| crystal | symmetry | method | compression modulus [GPa] |
|---|---|---|---|
| Mn4Ni4O24TaTi7 | R3 | r²SCAN | 183 |